Task: estimate the r²SCAN+rVV10 result for hydroxylated rutile SnO<sub>2</sub>(110) with 4.7 terminal OH and 4.7 bridging OH per nm², with CHF<sub>3</sub> adsorbed (molecularly adsorbed at 0.78 per nm²) (remark: not checked against measurements; depends on the slab's thickness).
Answer: E<sub>slab</sub>+ads − E<sub>slab</sub> − E<sub>ads</sub>,free -0.33 eV

Task: estimate the rev-vdW-DF2 result for (CH3)3SiN(CH3)2 adsorbed on bare W(110) (molecularly adsorbed at 0.88 per nm²) (remark: the same calculation in r2SCAN+rVV10 missed its lab check).
Answer: E<sub>slab</sub>+ads − E<sub>slab</sub> − E<sub>ads</sub>,free -1.13 eV